HSE06+D3(BJ) run on Nb5Se2 (space group I4/mmm), sheet, 1 layer finished: work function = 4.05 eV
PBEsol run on Pd5Ni7, (100)-oriented film, ~12 Å thick ({10-12} of the parent hexagonal lattice), outermost Pd replaced by Ge finished: work function = 4.86 eV
TASK run on SrPtZn (space group No. 189), (10-10) surface plane, film thickness 12.5 Å finished: work function = 1.35 eV
WC run on K2AlF6, (10-10)-oriented film, approximately 10 Å thick, indexed in the ordered unit cell, with Cs on the outermost K sites (remark: doubtful) finished: work function = 6.43 eV
r2SCAN run on V7Ru5 (space group No. 65), (010) surface plane, film thickness 6.3 Å finished: work function = 4.77 eV
PBEsol+SOC run on Fe2ZnAl (space group No. 119), (100) surface plane, film thickness 3.6 Å finished: work function = 4.12 eV
r²SCAN+rVV10 run on Ti2MnTe6 (space group C2/m), sheet, 1 layer finished: work function = 4.95 eV
r²SCAN+D3(BJ) run on Zr3S5Te, Sb at the S position (site 1 of 2) in a sheet, 1 out of 20 finished: work function = 5.91 eV
rMGGAC run on Ga2PAs, (0001)-oriented film, ~13 Å thick, outermost Ga replaced by Al (remark: doubtful: the run may have ended in a false, metastable or unconverged electronic or spin state) finished: work function = 4.07 eV
HSE06 run on SrZn2Al5 (space group No. 71), (010) surface plane, film thickness 7.3 Å finished: work function = 3.89 eV
r²SCAN+D3(BJ) run on Sc4CN (space group No. 12), (010) surface plane, film thickness 8.1 Å finished: work function = 3.09 eV
r2SCAN run on Sr2PtI, (010)-oriented film, approximately 9 Å thick, indexed in the ordered unit cell, with Cl on the outermost I sites finished: work function = 2.34 eV